Calculated properties

Bi2ScSe3SCl (Cm, #8) was studied in DFT (PBEsol), where its formation energy per atom equals -0.92 eV/atom. Within r²SCAN+D3(BJ), a freestanding sheet of Cu2Te (Cmcm, #63) (1 ML) (remark: doubtful) is found to have a cleavage energy of 0.70 J/m². Within HISS, a film, in (100) orientation, of Co3W (approximately 8 Å in thickness, {0001}-oriented with respect to the parent hexagonal axes) is found to have a calculated band gap of 0.00 eV. Within PET-MAD-S 1.6 (machine-learned potential), BiTi2Sb (P21, #4) is found to have a shear modulus (VRH average) of 44.78 GPa, a Young's modulus E in the Hill approximation of 115.3 GPa, a maximum zone-centre vibrational frequency of the computational cell of 228.5 cm⁻¹, an alloy formation enthalpy from the P213 parent compounds TiBi and TiSb of 11.72 meV per atom, a Poisson's ratio (Voigt–Reuss–Hill average) of 0.287 and a speed of sound (longitudinal, polycrystalline) of 4.198 km s⁻¹. Al5P2AsSb2 (R3m, #160) was studied in r2SCAN meta-GGA, where its volume equals 24.4 Å^3/atom. Within SevenNet-l3i5 (machine-learned potential), Al2InP2As (I-4m2, #119) is found to have a C44 of 43.97 GPa, a Poisson's ratio (Voigt–Reuss–Hill average) of 0.283, an empirically predicted hardness HV of 5.331 GPa, a speed of sound (longitudinal, polycrystalline) of 5.706 km s⁻¹, an aggregate shear-wave velocity VS of 3.141 km s⁻¹ and a Debye temperature from elastic constants of 363.2 K. Within HSE06 hybrid DFT, the Al3PdCo2(110) surface (P4/mmm, #123) (7.9 Å thick) is found to have a density of electronic states g(E) within roughly 0.2 eV on either side of the Fermi level of 0.340 states/eV per atom, a spin polarization near EF of -9.74 % and a max. atomic spin moment ms of 1.636 μ_B. Al2TiSr3O9 (P-3m1, #164) was studied in r²SCAN+rVV10, where its density of electronic states g(E) within roughly 0.4 eV on either side of the Fermi level equals 0.546 states/eV per atom. Within r²SCAN-L, a sheet of Ta2W3S10 (Cm) (2 layers) is found to have a workfunction of 5.78 eV. La3Ir2PtSn3 (P31m) was studied in optPBE-vdW, where its density of electronic states g(E) within roughly 0.4 eV on either side of the Fermi level equals 0.500 states/eV per atom. LiFePb2O6 (R3) was studied in PBEsol+DMFT, where its largest long-lived d-shell local moment in the paramagnetic state equals 1.270 μ_B, its largest instantaneous d-shell magnetic moment equals 1.841 μ_B and its quasiparticle mass enhancement equals 3.254. ordered Ba0.5Sr0.5O (Cmmm, #65) was studied in GW (G0W0 from HSE06), where its calculated band gap equals 3.71 eV. A film, in (010) orientation, of Hg4BeTe5 (film thickness ~9 Å, plane indexed on the ordered lattice, Se replacing the outermost Te atoms) was studied in HSE12, where its calculated band gap equals 1.62 eV. Within r2SCAN meta-GGA, N substituting for C (site 1 of 4) in Si8C7Ge (Amm2) (1 in 14) is found to have a calculated electronic gap between occupied and empty levels of 0.000 eV. Within HSE06 hybrid DFT, A15 AuV3 is found to have a density of electronic states g(E) within roughly 0.4 eV on either side of the Fermi level of 0.826 states/eV per atom. Within DFT-LDA, the SnAg8(001) surface (I4/mmm, #139) (8.1 Å thick) (remark: doubtful) is found to have a density of electronic states g(E) within roughly 0.2 eV on either side of the Fermi level of 0.236 states/eV per atom.